The reaction Si-CH3 + HF → Si-F + CH4 of one molecule with one Si-CH3 bond in amorphous Si36N22C28H54 (SiCN:H, [H] = 39 at.%) (1.87 Å bond selected for a low-energy activated complex, first shell of 2 N and 2 C for the attacked Si, 3 H and 1 Si for the leaving C, Si–C–neighbor angles 110°, 111°, 113°) was studied in rev-vdW-DF2 on r²SCAN+rVV10 geometries (remark: the same calculation in r2SCAN+rVV10 missed its lab check on reaction energies; the glass is a bond-switching model), where its reaction energy (relative to the gas-phase molecule and pristine glass, by-product in the gas phase, negative if exothermic) equals -1.49 eV.

Within r²SCAN+rVV10//rev-vdW-DF2, H abstraction from adsorbed AlH2(N(CH3)2), giving AlH(N(CH3)2)* + H*, on Mo(110) (remark: the same calculation in rev-vdW-DF2 missed its lab check) is found to have a barrier height from the adsorbed reactant to the transition state of 0.01 eV and a transition-state energy referenced to the vapor-phase reactant of -3.56 eV.

A Ga atom (bonded to 4 O at 1.81 to 1.89 Å) in a-In-Ga-O (cation ratio In:Ga = 1:5) (quenched structure 1, no defects) was studied in LAK on r²SCAN geometries (remark: such values missed their lab check; a learned potential made the glass), where its ⁷¹Ga quadrupolar coupling constant C_Q equals 23.6 MHz.

gaseous SiCl2(NCO)⁺ (singlet, cation of: dichloro(isocyanato)silicon) was studied in ωB97X-D3(BJ), where its zero-point vibrational energy equals 0.505 eV and its harmonic wavenumber of the highest-frequency mode equals 2443 cm⁻¹.

Within r²SCAN+rVV10, single Ni adatom on a free-standing pristine 1T-HfS2 monolayer (at the saddle point for penetration through the sheet) is found to have a distance from the sheet's mid-plane of 0.34 angstrom, a net Bader charge of Ni of 0.02 e, a Hirshfeld moment on Ni of 0.00 μ_B, a M_tot of 0 μ_B, a minimum Ni–S distance of 2.11 angstrom and a minimum Ni–Hf distance of 2.38 angstrom.

A Ga atom (neighbours O at 1.84, 1.84, 1.86 and 1.90 Å; nearest metal Ga at 3.05 Å) in amorphous In-Ga-Zn oxide (In:Ga:Zn = 1:3:6) (defect-free, quenched sample 3) was studied in HSE06 ΔSCF on r²SCAN geometries (remark: not checked against measurements; a learned potential made the glass), where its ΔBE(Ga 2p) relative to the Ga mean in the defect-free film equals -0.16 eV.

The reaction Si2H6(g) → Si2H5* + H* (dissociative adsorption) at two neighbouring top atoms (bare Si and bare Si) on otherwise H-saturated Si(111) (1.15 nm² slab cell) was studied in RPBE//r²SCAN+rVV10 (remark: not checked against measurements), where its ΔE_ads before reaction (negative if bound) equals 0.09 eV and its ΔE_rxn from the separated reactants to the product equals -2.00 eV.

The Sb vacancy at the intrinsic stacking fault on (111) in AlSb in F-43m (charge +1) was studied in HSE06 on r²SCAN geometries (VASP) (remark: not checked against measurements; the reference site may not be converged; a lower structure may be missing; uncertain by about 0.005 eV from the potential step across the fault), where its dopant segregation energy at the site closest to the fault plane, taken from the side of the polar fault with the lower dopant energy, negative values meaning segregation is favored equals -0.086 eV and its minimum segregation energy over sites near the planar fault, for the side of the polar fault on which the defect has the lower energy, negative if bound to the fault equals -0.163 eV.

Within ωB97M-V/SMD//B3LYP-D4, the aqueous cleavage of the Ge-O bond of GeF3-OSiH3 (a cluster model of SiGe's oxide) by H2O2 (keeping its O-O bond) (3 additional explicit H₂O, etchant at 1 mol L⁻¹, associative reaction path) (remark: this method missed its lab check) is found to have a G(product complex) − G(separated reactants) at 25 °C of 3.1 kJ mol⁻¹.

The reaction O-H* + HfCl4 → O-HfCl3* + HCl on a-Al2O3 slab with 7.2 surface OH per nm² (lateral cell area 1.11 nm², under 10 Pa of gas) was studied in transition-state theory on r²SCAN+rVV10 (remark: not checked against measurements; one patch of a glass that a learned potential made; other bonds change too; the slab has a lower form), where its activation energy from the local Arrhenius slope for gaseous product desorption at 250 °C equals 0.21 eV, its log10 of the frequency factor for desorption of the gaseous product in s⁻¹ at 250 °C equals 14.5 and its common logarithm of k_des in s⁻¹ for the volatile product at 250 °C equals 12.6.

MoSi2 in I4/mmm (C11b structure, in shear on (001) along [100], other stresses relaxed) was studied in RPBE, where its Cauchy shear stress at 21% shear strain equals 32.1 GPa, its Cauchy shear stress at 23.4% shear strain equals 33.0 GPa, its Cauchy shear stress at 24.5% shear strain equals 33.0 GPa, its Cauchy shear stress at 25.4% shear strain equals 32.5 GPa, its Cauchy shear stress at 26.2% shear strain equals 31.5 GPa and its Cauchy shear stress at 28% shear strain equals 27.9 GPa.

Within a collision-limit estimate on r²SCAN-D4//PBE0-D3(BJ), the gas-phase reaction Hf(OH) → Hf + OH (remark: not checked against measurements; spin-orbit coupling is treated only roughly) is found to have an upper-limit estimate of log10(k∞ / s⁻¹) at T = 200 °C of -42.6, an upper-limit estimate of log10(k∞ / s⁻¹) at T = 300 °C of -32.5 and an upper-limit estimate of log10(k∞ / s⁻¹) at T = 400 °C of -25.4.

Within rev-vdW-DF2//r²SCAN+rVV10, SiF2 on an amorphous SiO2 film surface with [OH] = 4.1 nm⁻² (coverage 0.69 per nm², reacted: its Si on 1 O and 1 Si, inserted into a surface bond, and in the surface 1 Si-O bond opened) (remark: the same calculation in r2SCAN+rVV10 missed its lab check; one small patch, and a learned potential made the glass; the surface is metastable, as it has a lower form; other products may be lower) is found to have an E_ads for reactive adsorption from the gas phase (negative if exothermic) of -1.43 eV.

Within one-shot HSE06 on r²SCAN+rVV10 orbitals and geometries, a Pca2_1 ZrO2 (100) slab in vacuum (6 cation layers) (polarization axis c, -3% applied biaxial strain, adsorbate-free) (remark: not checked against measurements) is found to have a γ_surf (mean of both faces, relative to the equally strained crystal) of 1.4 J/m², an energy relative to the unstrained bulk monoclinic (P21/c) phase of 497.3 meV per cation and a bulk energy difference ΔE (equally strained parent crystal minus unstrained monoclinic P21/c) of 140.7 meV per cation.

Within DFT-LDA, Al-doped tetragonal (P42/nmc) ZrO2 with Al on 6.25% of cation sites and compensating vacancies on 1.56% of O sites (-1% biaxial strain relative to the polar phase's (111) plane, lowest-energy orientation for this phase, one Zr30Al2O63 SQS cell) (remark: the same calculation in r2SCAN+rVV10 missed its lab check; functionals disagree widely) is found to have a mean static relative permittivity at constant strain of 36.6, a clamped out-of-plane static dielectric constant, with the fourfold axis tilted about 55° from the normal of 40.0, a lowest principal clamped static permittivity ε^S of 20.9, an intermediate principal low-frequency dielectric constant at constant strain, ionic plus electronic of 39.8 and a largest eigenvalue of the static dielectric tensor at fixed strain of 49.1.

Within LAK on r²SCAN geometries, an O atom (bonded to 3 In; to 3 In and 1 Ga without the defect; 3.22 Å from the defect) at interstitial H (charge -1; as a hydroxyl; nearest metals Ga at 2.5 Å, In at 2.6 Å, Ga at 2.7 Å, In at 2.7 Å and In at 3.5 Å) in a-In-Ga-O (cation ratio In:Ga = 1:2) (remark: such values missed their lab check; a learned potential made the glass; metals trap two of the electrons, and in HSE06 such forms are almost never as stable as charge +1; includes a lasting rearrangement of the glass) is found to have a nuclear quadrupole coupling constant C_Q of ¹⁷O of 2.97 MHz.

An O atom (bonded to 1 In, 2 Ga and 1 Zn at 1.86 to 2.37 Å) in InGaZnO4 in the amorphous state (quenched structure 4, no defects) was studied in r²SCAN with semicore states (remark: such values missed their lab check; a learned potential made the glass; the sign means little, as η is near 1), where its nuclear quadrupole coupling constant C_Q of ¹⁷O equals 2.97 MHz.

the reaction 2 NH* → NH2* + N* on Mo/N-terminated β-Mo2N(001) was studied in RPBE//rev-vdW-DF2 (remark: not checked against measurements), where its reaction energy for separately adsorbed reactants and products equals 0.10 eV.

Within rev-vdW-DF2, the NH adlayer on the Si-terminated TiSi(210) surface (b < c < a) (simulation cell of 0.97 nm² in the surface plane) (remark: not checked against measurements) is found to have a mean formation energy per adsorbate at 12.3 per nm², against NH3(g) and H2(g) of -0.45 eV.

CHCHCHCHC* → CCHCHCHC* + H* on the Al-terminated θ-CuAl2(001) surface was studied in RPBE//rev-vdW-DF2 (remark: not checked against measurements), where its reaction energy for separately adsorbed reactants and products equals 0.03 eV.

The reaction O-[C5H13O2Si]* + Ru(EtCp)2 → O-Ru(EtCp)* + [C5H13O2Si]EtCp (Ru(EtCp)2 = bis(ethylcyclopentadienyl)ruthenium) at a full inhibitor layer of trimethoxy(propyl)silane (bound by Si(nPr)(OMe)3 + H* → SiC5H13O2* + CH4O; 1.6 per nm²) on a-Ta2O5 slab with 4.7 surface OH per nm² (lateral cell area 1.27 nm², under 10 Pa of gas) was studied in transition-state theory on optB88-vdW//r²SCAN+rVV10 (remark: not checked against measurements; a higher saddle may lie on the way; from a constrained structure, not a true saddle; one patch of a glass that a learned potential made; the products lie above the transition state; the slab has a lower form; with estimated vibrations), where its log10 of the net turnover frequency in s⁻¹ at 150 °C, neglecting competing reactions equals -43.1, its log10 of the net turnover frequency in s⁻¹ at 250 °C, neglecting competing reactions equals -33.9 and its log10 of the net turnover frequency in s⁻¹ at 350 °C, neglecting competing reactions equals -27.8.

Within r²SCAN+rVV10//rev-vdW-DF2, the reaction Ni(cyclo[CCHCHCHCH])* → Ni* + cyclo[CCHCHCHCH]* on Ni-terminated δ-Ni2Si(100) (axes b < a < c) (remark: the same calculation in rev-vdW-DF2 missed its lab check; the saddle has no imaginary mode on a rigid slab) is found to have a barrier height from the adsorbed reactant to the transition state of 0.78 eV.

Within r²SCAN+rVV10, the tetragonal P42/nmc phase of ZrO2 with Gd (12.5% of cation sites) and Ti (6.25% of cation sites), charge-balanced by vacancies on 3.12% of the O sublattice (zero pressure, one Zr26Gd4Ti2O62 SQS) (remark: not checked against measurements; the tetragonal cell is distorted, and is tetragonal only on average; the cell is held, and may deform if free) is found to have a ⟨ε∞⟩ of 5.05.

Within r²SCAN+rVV10, the reaction H(surface) + 1/2 F2(g) → F(surface) + 1/2 H2(g) on Si0.5Ge0.5(100)-(2×1), with one H on each dimer atom, after replacing 4.9 H per nm² by F (lateral cell area of 1.23 nm²) (remark: this method missed its lab check on metals; a rebuilt layer, which a real surface needn't reach; one random arrangement of the alloy) is found to have an integral reaction energy at this coverage, averaged from zero coverage of -3.66 eV.

interstitial O in a stack of monoclinic HfO2(010) between Mo(110) electrodes (1.4 Å from the electrode's outer plane at interface 2, 9.4×10¹³ per cm²) was studied in LAK (remark: one site in one model; not checked against measurements), where its E_form (EF = electrode Fermi level, μ referenced to molecular O2) equals -4.93 eV.

One B atom captured by the Si monovacancy in titanium disilicide in Fddd, no. 70 was studied in r²SCAN (remark: not checked against measurements), where its log₁₀(N_vac/N_host) for a trapped B fraction of 0.5 at T = 100 °C equals -18.2, its log₁₀(N_vac/N_host) for a trapped B fraction of 0.5 at T = 400 °C equals -10.4 and its log₁₀(N_vac/N_host) for a trapped B fraction of 0.5 at T = 800 °C equals -6.8.

Within HISS, the N-for-O substitution in amorphous In-Ga oxide with 2 In to every 1 Ga (at an O position whose bonds measured 1.87 and 1.92 Å to Ga and 2.24 Å to In before the defect was introduced) (remark: a learned potential made the glass; not checked against measurements, and a related check on crystals missed; one site in one model; may include the glass's own relaxation) is found to have a transition level ε(+/-) measured down from the CBM of 0.72 eV and a transition level ε(+/-) measured from the VBM of 2.68 eV.

zinc blende GaN with In on 16.7% of the cation sites (stress-free, one quasi-random Ga40In8N48 cell) was studied in DFT-LDA (remark: not checked against measurements), where its unit-cell parameter a equals 4.536 angstrom.

Within RPBE on rescaled r²SCAN geometries, vacancy-trapped nitrogen in palladium in Fm-3m, no. 225 (remark: not checked against measurements; run without spin, though r2SCAN would give the crystal moments) is found to have a log₁₀(N_vac/N_host) for a trapped N fraction of 0.5 at T = 100 °C of -5.1, a log₁₀(N_vac/N_host) for a trapped N fraction of 0.5 at T = 400 °C of -3.0 and a log₁₀(N_vac/N_host) for a trapped N fraction of 0.5 at T = 800 °C of -2.0.

Within RPBE on r²SCAN geometries, interstitially incorporated Ir in amorphous Pd80Si20 (optimized from starting points in the largest free-volume pockets, avg. over sites) (remark: the same calculation in r2SCAN missed its lab check; a learned potential made the glass; some hops end in hardly any well; single hops understate the barrier to diffusion) is found to have a migration barrier of the lowest-energy single hop, relative to its starting site of 0.97 eV.

Within r²SCAN+rVV10, Gd-doped polar orthorhombic HfO2 (Pca2₁) with Gd on 6.25% of cation sites and charge-compensating vacancies on 1.56% of O sites ((111) film, +3% biaxial strain, one Hf30Gd2O63 SQS) is found to have an effective number of nearest neighbors of Gd of 6.5, an average bond length of Gd of 2.317 angstrom, an effective number of nearest neighbors of Hf of 6.4, an average bond length of Hf of 2.136 angstrom, an effective number of nearest neighbors of O of 3.3 and an average bond length of O of 2.144 angstrom.

The reaction [C4H9S]* + MoO2Br2 → Br* + [C4H9S]MoO2Br at a full inhibitor layer of butanethiol (bound by BuSH → C4H9S* + ½ H2; 5.6 per nm²) on bare TiN(100) (1.78 nm² cell, gas at 10 Pa) was studied in transition-state theory on rev-vdW-DF2//r²SCAN+rVV10 (remark: not checked against measurements; from a constrained structure, not a true saddle; other bonds change too; the reference layer relaxed to a lower form; the top may be a constrained point on the way into the layer; with estimated vibrations), where its log10 of the net turnover frequency in s⁻¹ at 250 °C, neglecting competing reactions equals -18.4, its log10 of the net turnover frequency in s⁻¹ at 400 °C, neglecting competing reactions equals -14.4 and its log10 of the net turnover frequency in s⁻¹ at 550 °C, neglecting competing reactions equals -11.9.